First-principles data

## YF3(010), reaction YBr3* → Y vacancy + YBr3(g) at a top Y atom (originally bonded to 8 F), 1.66 nm² cell
r2SCAN+rVV10 results
remark: not checked against measurements
desorption energy of the etch product: 6.29 eV

## indium gallium oxide (amorphous, 1 In per 1 Ga), O atom (neighbours Ga at 1.84 Å (which has 4 O), Ga at 1.84 Å (3 O), Ga at 2.06 Å (6 O); 3.72 Å from the defect) at an O vacancy holding one H (charge 0; as H on metal; the missing O was bonded to 1 In and 2 Ga; nearest metals Ga at 2.0 Å, Ga at 2.3 Å, In at 2.4 Å, In at 2.7 Å and In at 3.5 Å)
HSE06 on r2SCAN geometries results
remark: a learned potential made the glass; this form is never the stable one in HSE06
net s spin on the atom (in its PAW sphere): 0.005 electrons
net p spin on the atom (in its PAW sphere): 0.074 electrons

## beta-Ga₂O₃, S_{O} defect, O site with Ga coordination number 3 and average bond distance 1.91 Å, supercell moment 1 μB for charge +1, 0 μB for charge 0
r2SCAN + one-dimensional multiphonon theory with HSE06 coupling results
remark: one charge is never the lowest (negative U); the host also self-traps holes; from an extrapolated curve; near or past the s-wave limit, so it only shows fast capture; such values missed their lab check badly, and real capture can be far faster
direct multiphonon capture cross-section at 300 K (hole capture at charge 0): 5.2e-15 cm²

## Pt₂Si (I4/mmm, no. 139), suspended (101)-oriented film, 0.66 nm in thickness,, 6-atomic-layer slab, Pt-terminated on both sides, unrelaxed spacing of 0.82 Å to the subsurface Si layer
r²SCAN results
remark: this method missed its lab check on elements' work functions
work function: 4.96 eV

## AlN, Ge_{Al}–Be_{Al} pair, charge -1, spin 1/2, about Cs symmetry, nucleus: N with 1 Be at 1.79 Å, 2 Al at 1.89 Å and 1 Ge at 1.95 Å, 1.95 Å from the atom with the most spin
HSE results
remark: this charge is never the stable one
isotropic ¹⁴N hyperfine coupling a: 57.5 MHz
axial ¹⁴N hyperfine coupling b (A∥ = a + 2b): 6.66 MHz
quadrupole coupling eQVzz/h of ¹⁴N: 1.68 MHz
field-gradient asymmetry η: 0.20
net spin on the atom (in its Voronoi cell): 0.136 electrons
net s spin on the atom (in its PAW sphere): 0.019 electrons

## amorphous indium gallium zinc oxide with an atomic ratio of In:Ga:Zn = 1:2:1, In atom (neighbours O at 2.05, 2.17, 2.26 and 2.31 Å; H at 1.75 Å; nearest metal Ga at 2.92 Å; 1.75 Å from the defect) at an O vacancy holding one H (charge -1; as H on metal; the missing O was bonded to 2 In and 1 Ga; nearest metals Zn at 1.6 Å, Ga at 1.7 Å, In at 2.3 Å, In at 2.5 Å and In at 3.7 Å)
r²SCAN results
remark: not checked against measurements; a learned potential made the glass; metals trap two of the electrons, and in HSE06 such forms are almost never as stable as charge +1; without the cell's charged background, about 0.2 eV higher per unit of positive charge; with the core hole its sign may differ
initial-state In 1s binding-energy shift (relative to its element's mean in the defect-free film): 0.14 eV
initial-state In 1s binding-energy shift (relative to the same atom without the defect): 0.07 eV

## solid Fe(C8H18N3)2(tmeda) (C8H18N3 has SMILES CC(C)(C)N=N[N-]C(C)(C)C), crystal of discrete molecules packed in C2/c, 2 f.u. in the primitive cell
r2SCAN-D4//rev-vdW-DF2 results
remark: the same calculation in rev-vdW-DF2 missed its lab check on differences between like compounds
static sublimation energy (no vibrations): 122.5 kJ/mol
sublimation enthalpy at 298 K (estimated as the static energy minus 2RT): 117.5 kJ/mol
D4 dispersion part of the static sublimation energy: 88.9 kJ/mol

## (0001) face of beta-Si₃N₄ bearing 6.0 NH₂ and 6.0 NH species per square nanometre, O atom (in C4H10O2Sb; bonded to C and Sb; one of 2 alike) of the adsorbed product of the step N-H* + Sb(OEt)3 → N-Sb(OEt)2* + EtOH, areal coverage of 0.67 per square nanometer
r2SCAN ΔSCF on r2SCAN+rVV10 geometries results
remark: its lab check passed, but had no case like this; the product may have lower forms; less sure, as electrons probably drifted into a level that the hole pulls down
core-level O 1s binding energy (from the vacuum level of the adsorbate-free surface, calibrated to one measured line): 535.31 eV

## 2H-MoS₂ (P6₃/mmc, no. 194), Siᵢ defect
DD-RSH-CAM results
remark: a lower state may be missing; this method missed its lab check
transition level below conduction band (+2/+1): 0.58 eV
transition level below conduction band (+1/-2): 0.35 eV

## alpha-quartz SiO₂ (P3₂21, no. 154), Sn_{Si}–S_{O} pair, lowest-energy structure taken separately for each charge
HSE results
remark: the supercell may bias an open shell's anisotropy; not checked against measurements
lowest principal value of the elastic dipole (positive if it expands the crystal) (charge -1, Fermi level at the valence band top): 5.9 eV
middle principal value of the elastic dipole (positive if it expands the crystal) (charge -1, Fermi level at the valence band top): 11.0 eV
highest principal value of the elastic dipole (positive if it expands the crystal) (charge -1, Fermi level at the valence band top): 13.9 eV

## gas-phase ligand exchange Al(CH3)2Cl + Si(CH3)3(N(CH3)2) → Al(N(CH3)2)(CH3)2 + SiCl(CH3)3
ωB97M-V//ωB97X-D3(BJ) results
remark: not checked against measurements
activation enthalpy at 298 K (from separated reactants, singlet path): 27.0 kJ/mol

## gas-phase ligand exchange Ti(N(CH3)2)3Cp + Al(CH3)3 → Ti(N(CH3)2)2(CH3)Cp + Al(N(CH3)2)(CH3)2
r2SCAN-D4//ωB97X-D3(BJ) results
remark: not checked against measurements; the saddle lies below the separated products
activation enthalpy at 298 K (from separated reactants, singlet path): -4.6 kJ/mol